1. otherwise clean GaAs(001)-c(4×4)α, reaction PH3(g) + Cl* → PH2* + HCl(g) (exchange with a surface group; the molecule's H atom bonds to the surface group's Cl atom, and the rest of the molecule stays on the surface) at a surface Ga atom, a neighbouring As bears H, the dimer is the middle one of its block, 1.28 nm² cell: transition-state theory on r²SCAN+rVV10 (remark: not checked against measurements; the barrier may be largely the molecule's release from another site) lg(r/s⁻¹) per free surface site, gas → TS, 1 Torr, 400 °C -2.9, lg(r/s⁻¹) per free surface site, gas → TS, 1 Torr, 550 °C -1.7, lg(r/s⁻¹) per free surface site, gas → TS, 1 Torr, 700 °C -0.8, common logarithm of the rate constant in s⁻¹ for the adsorbed reactant to cross the barrier at 400 °C 1.3, common logarithm of the rate constant in s⁻¹ for the adsorbed reactant to cross the barrier at 550 °C 3.5, common logarithm of the rate constant in s⁻¹ for the adsorbed reactant to cross the barrier at 700 °C 5.0
2. interstitial Rh in organosilicate glass (SiCOH) with CH₂ making up a quarter of the inter-silicon bridges, charge state q = -1, electron chemical potential at midgap, average over the cells' most stable sites: PBEsol on r²SCAN geometries (remark: not checked against measurements; the glass is a bond-switching model) E_sol (ref. bulk Rh) 4.02 eV, insertion energy relative to an isolated Rh atom -2.65 eV
3. diamond cubic Si (space group Fd-3m), substitutional Ag dopant (Ag_Si), charge +1, spin 1, about Cs symmetry, nucleus: Si with 4 Si at 2.35 to 2.36 Å, 3.75 Å from the atom with the most spin, mean of 2 alike: HSE06 hybrid DFT (remark: the ground state is unsure; the isotropic part lacks core polarization) weakest principal silicon-29 hyperfine coupling -6.90 MHz, intermediate-magnitude principal value of the ²⁹Si hyperfine tensor -7.15 MHz, ²⁹Si A-tensor eigenvalue of greatest magnitude -14.4 MHz
4. a-In–Ga–Zn–O with cation ratio In:Ga:Zn = 3:1:2, O atom (bonded to 1 In, 1 Ga and 1 Zn; 3.09 Å from the defect) at an O vacancy holding two H (charge 0; as two H on metals; the missing O was bonded to 2 In, 1 Ga and 1 Zn; nearest metals In at 2.0 Å, In at 2.2 Å, Ga at 2.3 Å, Zn at 2.8 Å and Ga at 3.3 Å): LAK on r²SCAN geometries (remark: such values missed their lab check; a learned potential made the glass; includes a lasting rearrangement of the glass) ¹⁷O quadrupolar coupling constant C_Q 5.25 MHz
5. amorphous Ga-Zn oxide (Ga:Zn = 5:1), O atom (bonded to 2 Ga and 1 Zn; 3.56 Å from the defect) at an O vacancy holding one H (charge +1; as H on metal; the missing O was bonded to 3 Ga; nearest metals Ga at 1.9 Å, Ga at 2.0 Å, Ga at 2.3 Å, Ga at 3.4 Å and Ga at 3.4 Å): HSE06 on r²SCAN geometries (remark: such values missed their lab check; a learned potential made the glass) ¹⁷O quadrupolar coupling constant C_Q 4.31 MHz
6. initially bare α-Al2O3(0001), after replacing 2.9 O per nm² by S, 1.37 nm² surface cell: r²SCAN+rVV10 (remark: a rebuilt layer, which a real surface needn't reach) shift of the vacuum level from the unmodified surface, relative to the potential deep in the slab 2.35 eV
7. cleavage of the Si–O bond by H₃PO₄ in water for the Si(OH)₂F-OSi(OH)₃ cluster model of SiO₂, 1 explicit waters beyond the reactants, c(etchant) = 1 mol/L, associative: ωB97M-V/C-PCM//B3LYP-D4 (remark: this method missed its lab check) free energy of the pre-reaction complex with respect to the isolated reactants at 25 °C -4.3 kJ mol⁻¹, Gibbs free energy at 25 °C of adduct intermediate Int1 referenced to the infinitely separated reactants 12.4 kJ mol⁻¹, ΔG‡(TS2, H transfer) measured from the separated reactants at 25 °C 49.2 kJ mol⁻¹, ΔG of the second intermediate vs. separated reactants (adduct, 25 °C) 49.7 kJ mol⁻¹, free energy of the third transition state (Si-O bond breaking) with respect to the isolated reactants at 25 °C 52.2 kJ mol⁻¹, Gibbs energy ΔG of the post-reactive complex relative to the reactants at infinite separation (25 °C) 19.9 kJ mol⁻¹
8. a-Ga-Zn-O (cation ratio Ga:Zn = 2:1), O atom (bonded to 2 Ga and 1 Zn at 1.88 to 1.99 Å), quenched sample no. 7, free of defects: r2SCAN meta-GGA (remark: such values missed their lab check; a learned potential made the glass) ¹⁷O quadrupolar coupling constant C_Q 2.68 MHz, EFG asymmetry parameter η 0.13
9. a-Ga-Zn-O (cation ratio Ga:Zn = 1:1), O atom (bonded to 2 Ga and 1 Zn at 1.83 to 2.00 Å), quenched sample no. 7, free of defects: HSE06 on r²SCAN geometries (remark: such values missed their lab check; a learned potential made the glass; the sign means little, as η is near 1) ¹⁷O quadrupolar coupling constant C_Q 4.24 MHz
10. B-O bond cleavage of the anion [B(OH)₃-OSiH₃]⁻ (model of BSG) by HF (aq), with 3 extra water molecules treated explicitly, 1 mol L⁻¹ etchant, via a dissociative pathway: ωB97M-V/SMD//B3LYP-D4 (remark: this method missed its lab check) E_elec(RC) rel. to isolated reactants -56.6 kJ mol⁻¹, electronic energy of the first transition state relative to the separated reactants (B-O breaks) -37.6 kJ/mol, electronic energy of the intermediate relative to the separated reactants (with the bond broken and nothing in its place) -79.0 kJ/mol, E_elec of the B–F bond-forming transition state TS2 relative to the sum of the isolated reactant energies -45.4 kJ mol⁻¹, ΔE_elec of the product complex vs. separated reactants -69.0 kJ mol⁻¹
11. single rhodium adatom supported on monolayer PtSe₂ in the 1T phase: transition-state theory on r²SCAN+rVV10 (remark: this method missed its lab check on barriers) hopping rate per path in the easiest direction at 25 °C 2400 s⁻¹, hopping rate per path in the easiest direction at 100 °C 180000 s⁻¹, hopping rate per path in the easiest direction at 250 °C 2.3e+07 s⁻¹, hopping rate per path in the easiest direction at 400 °C 3.5e+08 s⁻¹
12. gas-phase ligand exchange MoO2(acac)2 + SiH2I2 → MoO2(acac)I + SiH2IOC(CH3)(CHC(CH3)(O)), acac: acetylacetonate: PW6B95-D3(BJ)//ωB97X-D3(BJ) (remark: not checked against measurements) heat of reaction ΔH at 298 K 13.8 kJ mol⁻¹